Computed values

Compound & Symmetry & Case & Method & Remark & Result \\
\hline
ZrMo$_2$VS$_8$ & No. 44 & - & PBEsol & - & density of states N(E) averaged over approximately E$_F$ ± 0.4 eV 0.270 states/eV per atom; degree of spin polarisation around E$_F$ 32.65 %; highest spin magnetic moment among all atomic sites 1.087 Bohr magnetons \\
Ta2Rh5Ni & Pbam & - & vdW-DF2 & - & density of states N(E) averaged over approximately E$_F$ ± 0.4 eV 0.654 states/eV per atom \\
zirconium nitride (ZrN) & No. 189 & - & LAK & - & density of states N(E) averaged over approximately E$_F$ ± 0.4 eV 0.544 states/eV per atom \\
LaCu$_2$Sb$_2$S$_2$O$_4$ & No. 139 & neutral missing copper atom, cell size N$_{atoms}$ = 44 & LDA & - & density of states N(E) averaged over approximately E$_F$ ± 0.4 eV 0.377 states/eV per atom \\
TaMnCo$_2$ & No. 225 & neutral missing cobalt atom, cell size N$_{atoms}$ = 32 & r2SCAN+rVV10 & - & density of states N(E) averaged over approximately E$_F$ ± 0.4 eV 0.462 states/eV per atom; degree of spin polarisation around E$_F$ 67.80 %; net spin magnetization integrated over the cell 45.09 Bohr magnetons; highest spin magnetic moment among all atomic sites 3.623 Bohr magnetons \\
HfRh$_6$Ga & No. 123 & neutral missing rhodium atom (site 1 of 2), cell size N$_{atoms}$ = 32 & r²SCAN & - & density of states N(E) averaged over approximately E$_F$ ± 0.4 eV 0.857 states/eV per atom \\
UCo$_5$Si$_3$ & No. 123 & - & PBEsol+SOC & doubtful & density of states N(E) averaged over approximately E$_F$ ± 0.4 eV 1.544 states/eV per atom; highest spin magnetic moment among all atomic sites 1.100 Bohr magnetons; magnitude of the largest atomic orbital magnetic moment 0.096 Bohr magnetons \\
PdNiGe2 & P21/m & Ga substituting for Ge (8-fold site), 25% Ga & r2SCAN+rVV10 & - & density of states N(E) averaged over approximately E$_F$ ± 0.4 eV 0.276 states/eV per atom \\